Calculated properties

Crystal & Space group & System & Method & Remark & Result \\
\hline
V4S7Se & #160 & - & DFT-PBE & - & density of states within about 0.4 eV of the Fermi level 0.632 states/eV per atom; spin polarisation near the Fermi level 30.08 %; largest spin moment on one atom 0.970 μB \\
MoS2 & - & two-dimensional (2D) nanosheet, ε_biax = +0.8% in plane & DFT-PBE & - & ionization energy 5.74 eV \\
CuZr & Pm-3m & -1% biaxial strain in the (111) plane & PET-MAD-S 1.6 (machine-learned potential) & - & volume 17.1 Å³/atom \\
defect chalcopyrite Al2CdTe4 & #82 & (001)-plane biaxial strain: +1.5% & DFT (LDA) & - & mean electron effective mass 0.20 m_e \\
C40 CrSi2 & P6222 & at 4.5 GPa & DFT-r2SCAN & - & lowest optical phonon at the zone centre (negative if imaginary) 212.8 cm⁻¹ \\
LiAg5F6 & #164 & (0001)-plane biaxial strain: -2% & PET-MAD-S 1.6 (machine-learned potential) & - & volume 12.8 Å³/atom \\
Al3Co3Ti2 & #115 & (001)-plane biaxial strain: +1.5% & DFT-PBE & - & lattice constant a 3.749 Å; lattice constant c 7.673 Å; density 5.443 g/cm³; mean distance to the nearest neighbour 2.624 Å; shortest distance from Ti to its first shell of neighbours 2.621 Å; longest distance from Ti to its first shell of neighbours 2.745 Å \\
LiMnAsO4 & I-4 & -0.8% uniaxial strain along [001] & DFT-PBE & - & volume 14.1 Å³/atom \\
SrCaMg4 & P63mc & -1.5% biaxial strain in the (0001) plane & DFT-PBEsol & - & volume 28.4 Å³/atom \\
In5PAs4 & I-4m2 & +4.5% biaxial strain in the (001) plane, other dimensions held & GFN1-xTB (tight binding) & - & energy relative to the unstrained cell 36.76 meV/atom; mean in-plane stress, positive in tension 4.253 GPa \\
ZrIn2PbO6 & #155 & at 1.5 gigapascals & DFT-r2SCAN & - & volume 13.4 Å³/atom \\
Mo2Hf4BN & #164 & - & DFT-PBE & - & formation energy -0.35 eV/atom \\
CdMgSeTe & #156 & - & DFT-PBEsol & - & shear modulus (Hill average) 12.86 GPa; Young's modulus (Hill average) 35.12 GPa; elastic constant C11 61.11 GPa; elastic constant C12 35.96 GPa; elastic constant C13 31.55 GPa \\
Ni9Pt2Fe & #123 & - & EAM (force field) & - & volume 11.3 Å³/atom \\
In4AlP5 & Cm & - & PET-MAD-S 1.6 (machine-learned potential) & without LO-TO splitting & highest zone-center phonon frequency 409 cm-1 \\
MoSeTe & #6 & (001)-plane biaxial strain: +1.6% & vdW-DF-C09 & - & volume 23.5 Å³/atom \\
TaInSe4 & #187 & at 2 gigapascals & DFT (LDA) & - & calculated band gap 0.00 eV \\
Zn2HgCdS4 & #8 & (100)-plane biaxial strain: -1% & DFT-PBEsol & - & lattice constant a 13.38 Å; lattice constant b 3.910 Å; lattice constant c 6.762 Å; density 5.450 g/cm³; mean distance to the nearest neighbour 2.365 Å; shortest distance from Hg to its first shell of neighbours 2.498 Å \\
Se5Te & #5 & - & DFT (LDA) & - & calculated band gap 0.25 eV \\
AlInCu2O4 & #164 & - & DFT-PBEsol & - & shear modulus (Hill average) 47.96 GPa; Young's modulus (Hill average) 130.1 GPa; elastic constant C11 199.1 GPa; elastic constant C12 85.55 GPa; elastic constant C13 111.2 GPa \\
Si3Ge3N8 & #146 & uniaxial [0001] strain of +3% & DFT-PBEsol & - & mean electron effective mass 0.32 m_e \\
ZrS2 & - & two-dimensional (2D) nanosheet, +2.4% in-plane uniaxial strain perpendicular to the shortest lattice vector & GFN1-xTB (tight binding) & without LO-TO splitting & highest zone-center phonon frequency 277 cm-1 \\
Ta5Al2C3 & R-3m & - & PET-OMat-S (machine-learned potential) & without LO-TO splitting & highest zone-center phonon frequency 650 cm-1 \\
Pt2GeSi & #31 & - & MS2 & - & calculated band gap 0.00 eV \\